First-principles data

formula, symmetry, case, method, remark, result
Sc2GaAlO6, R3, -, PBE, -, formation energy -2.98 eV atom⁻¹
CoNiAs2, P-3m1, "-2.4% uniaxial strain along [11-20], other dimensions held", PBE, without LO-TO splitting, highest phonon wavenumber at q = 0 (without LO–TO splitting) 291 1/cm